Computed values

compound & method & remark & nearest-neighbor Zn distance at the lowest-energy site [Å] & elevation above the unadsorbed surface's outermost atom at the energetically lowest site [Å] & Bader charge at the lowest-energy site [e] & size of the adatom's Hirshfeld spin moment at its lowest-energy binding site [μB] \\
\hline
lone Ir ad-atom on Zn(0001) & r2SCAN+rVV10 & the adatom is metastable, as it's lower once it enters or rearranges the surface; the adatom is partly embedded, or the surface buckles under it & 2.26 & 1.26 & -0.92 & 0.00 \\